DFT results

AlB2-type zirconium diboride, iron incorporated on the zirconium sublattice (Fe_{Zr}), substituted fraction x = 1/8
functional: r²SCAN
cell length a: 3.141 Å
c: 3.544 Å
mean distance between the dopant and its 12 nearest neighbours: 2.515 Å
volume change per atom: -1.869 %

Yb2Pd2In in P4/mbm, Pb substituting for In, 1 in 6
functional: r²SCAN
cell length a: 7.529 Å
c: 3.852 Å
mean distance between the dopant and its 4 nearest neighbours: 3.043 Å
volume change per atom: 0.352 %

Zr5Ru6Al in Immm, No. 71, neutral vacancy on the zirconium sublattice (V_{Zr}) (site 1 of 3), 24-atom supercell
functional: r²SCAN
DOS within ~0.4 eV of E_F: 0.500 states/eV per atom

MgPSe3, 2D sheet
functional: HSE03
theoretical widest DOS gap near the Fermi level E_F: 2.843 eV
theoretical energy separation between the highest filled and lowest empty states: 2.843 eV

MgIn6Sn2 in P-3m1, No. 164, (11-20) facet, film 10.3 angstroms in thickness
functional: HSE
remark: doubtful: it includes the strain energy of another functional's geometry
γ_surf: 0.3 J/m^2

Y3Pt2Ni in P21/m, No. 11, neutral vacancy on the platinum sublattice (V_{Pt}) (next to 2 Ni and 7 Y), 24-atom supercell
functional: r²SCAN
average outward breathing displacement of the defect's nearest neighbours: 0.022 Å
maximum host-atom displacement: 0.100 Å

CoPd4Ni3 in P3m1, (11-20) surface, 6.6 Å film
functional: GGA-PBEsol
average nearest-neighbor distance: 2.446 Å
film thickness (nucleus to nucleus): 5.415 Å
separation of the closest pair of atoms: 2.275 Å

FeCuSbAsO6 in R3, No. 146
functional: HSE
remark: doubtful: the gap is so narrow that the bands may be crossed or inverted
theoretical band gap: 0.1 eV

LiCd2GaSe4 in I-42m, No. 121
functional: MACE-MPA-0 (machine-learned potential)
bulk modulus B_0: 36 GPa

Ag5Hg4P8Cl5 in C2/m, No. 12
functional: HSE
theoretical widest DOS gap near the Fermi level E_F: 1.957 eV
theoretical energy separation between the highest filled and lowest empty states: 1.957 eV

W2Ta5Mo in P4/mmm
functional: r²SCAN
DOS within ~0.4 eV of E_F: 0.903 states/eV per atom
mixing energy relative to WMo3 and WTa3 in the Fm-3m structure: -62.08 meV atom⁻¹

AuAg4 in I4/m, No. 87, (110) facet, film 13.6 angstroms in thickness
functional: GGA-PBEsol
work function: 4.2 eV

ThPt2B2C in I4/mmm, No. 139, (100) facet, film 3.8 angstroms in thickness
functional: SOGGA
remark: doubtful: it includes the strain energy of another functional's geometry
γ_surf: 2.2 J/m^2

RhRu3Ni2 in Pm, No. 6
functional: GGA-PBEsol
remark: doubtful: it relaxed to a cell whose proportions differ from the given one's by over 8%
volume: 13 Å^3/atom

RhAs2 (rhodium diarsenide) in P21/c, No. 14, (001) facet, film 8.4 angstroms in thickness
functional: MS2
work function: 4.9 eV

Pu4AsP3 in Pm-3m
functional: r²SCAN
DOS within ~0.4 eV of E_F: 1.315 states/eV per atom
degree of spin polarisation around E_F: 95.94 %
highest spin moment of any atom: 4.739 μB
mixing energy relative to PuAs and PuP in the Fm-3m structure: -8.723 meV atom⁻¹

KNaTeBr6 in P312, No. 149, (11-20) facet, film 3.7 angstroms in thickness
functional: EV93
work function: 5.9 eV

In2Ga3As4Sb in Imm2, No. 44
functional: PET-OMat-S+D3(BJ) (machine-learned potential)
volume: 26 Å^3/atom

modified-fluorite ruthenium dioxide, selenium incorporated on the ruthenium sublattice (Se_{Ru}), 6.25% Se doping
functional: r²SCAN
DOS within ~0.4 eV of E_F: 0.495 states/eV per atom

Rb2PdF2Cl2 in Pmm2, No. 25, neutral vacancy on the fluorine sublattice (V_{F}), 28-atom supercell
functional: HSE
theoretical energy separation between the highest filled and lowest empty states: 2.227 eV
net spin magnetization integrated over the cell: 1 μB
highest spin moment of any atom: 0.612 μB

CuAsO2 in P-1, No. 2, 2D sheet, 2L
functional: rVV10
cleavage energy E_cl: 0.4 J/m^2

La2Cu4Ga3Sn in C222, No. 21, zinc incorporated on the gallium sublattice (Zn_{Ga}) (5-fold site), substituted fraction x = 1/9
functional: PET-OMAD-S (machine-learned potential)
ΔE_sub: 0.7 eV

Cs2TaBr6 in Fm-3m, neutral Cs vacancy, 36-atom cell
functional: GGA-PBEsol
DOS within ~0.4 eV of E_F: 0.750 states/eV per atom

Mg2ZrIr3 in Cmmm, (010) surface, 20.1 Å film
functional: BEEF-vdW
work function: 4.6 eV

FeNi5Pt in Imm2, No. 44
functional: r²SCAN
remark: doubtful: it includes the strain energy of another functional's geometry
mixing energy relative to FeNi6 and FePt6 in the Immm structure: -16.54 meV atom⁻¹

YRh3B2 in P6/mmm, No. 191, chlorine incorporated on the boron sublattice (Cl_{B}), substituted fraction x = 1/12
functional: GGA-PBEsol
DOS within ~0.4 eV of E_F: 0.378 states/eV per atom

MgY3Ag4 in P4/mmm, No. 123, indium incorporated on the silver sublattice (In_{Ag}), substituted fraction x = 1/16
functional: GGA-PBEsol
ΔE_sub: -0.4 eV

Ni6BSi2 in P31m, No. 157
functional: r²SCAN
cell length a: 6.074 Å
c: 2.816 Å

Sr2SnI6 in C2/m, No. 12, 2D sheet, 1L
functional: HSE06+D3
EA: 3.4 eV

Pd4Ag3Te in I4/mmm
functional: r²SCAN+D3(BJ)-ATM
DOS within ~0.4 eV of E_F: 0.417 states/eV per atom

Co3Al4 in R3m, No. 160, (11-20) facet, film 6.8 angstroms in thickness
functional: WC
magnetic moment per atom: 0.5 μB per atom

MgLuAlO4 in R3m, (11-20) surface, 5.0 Å film
functional: GGA-PBEsol
ionization energy: 5.2 eV